Calculations on radium praseodymium palladium oxide (RaPr₂PdO₅) in P4/mbm, No. 127 with r2SCAN yield an electron effective mass m* of 3.30 m_e.

With r2SCAN, we obtain for sodium erbium yttrium sulfide (Na₃ErY₂S₆) in C2/m, No. 12 an yttrium electric field gradient (Vzz) of 1.56 ×10²¹ V/m² and an yttrium electric field gradient (EFG) asymmetry parameter of 0.01.

Calculations on FeRbP₃O₉ in P1, No. 1 with r2SCAN+U shifted to the HSE06 gap yield a n(0) of 1.54, an optical permittivity ε_opt of 2.36, a real refractive index (589 nm) of 1.55, a Δn(λ → ∞) of 0.017, an optical birefringence at 589 nm of 0.018 and a νd of 66.

Calculations on the Li-Pd-In compound Li₂PdIn in F4̄3m, No. 216 with r2SCAN yield a D(EF) of 0.35 per eV per atom.

Calculations on Ca₂O₂F₂ in C2/m, No. 12 with r2SCAN shifted to the HSE06 gap yield a 589 nm refractive index for polarization 40° off the c-axis of 1.55, a refractive index n at 44° from [100] (λ = 589 nm) of 1.58 and a b-axis refractive index at 589 nm of 1.67.

With r2SCAN, we obtain for the Sc-Mg-Zn-In compound ScMgZnIn in Pmmm, No. 47 a mean atomic volume of 20.0 A^3/atom.

Calculations on palladium platinum phosphide (Pd₂Pt₅P₂) in P1̄, No. 2 with r2SCAN yield a density of states at the Fermi level with spin-orbit coupling of 0.50 per eV per atom.

With r2SCAN+U+rVV10, we obtain for Tl2MgMnBr6 in P21/c a magnetic moment of 0.00 μB/atom.

Calculations on the Ca-La-Mg compound CaLaMg in I4mm, No. 107 with r2SCAN yield a nearest-neighbour bond length d(Ca–Mg) of 3.42 Å and a nearest-neighbour bond length d(La–Mg) of 3.44 Å.

With r2SCAN, we obtain for barium lanthanum palladium oxide (Ba₂LaPdO₆) in Fm3̄m, No. 225 (remark: metallic, and in good metals electrons carry most of the heat) a Pugh's ductility index (B/G) of 2.72, a longitudinal sound velocity of 5.41 km/s, a transverse wave speed cT of 2.69 km/s, an average speed of sound of 3.01 km/s, a Debye temperature θD of 359 K and a lower limit of lattice thermal conductivity of 0.96 W/(m·K).

With r2SCAN, we obtain for RuPtP in Pnma a G of 80.6 GPa, an E-modulus of 217 GPa, a Poisson ratio of 0.35, a D_calc of 12.4 g/cm3, a bulk modulus B of 235 GPa and a universal anisotropy of 2.2.

With r2SCAN+U, we obtain for potassium lead uranium bromide (KPb₂UBr₈) in P2/m, No. 10 a me*[010] of 0.36 m_e, an effective mass of electrons at an angle of 10° to the crystallographic c axis of 1.3 m_e and a conduction-band effective mass 10° off the bc-plane normal of 3.8 m_e.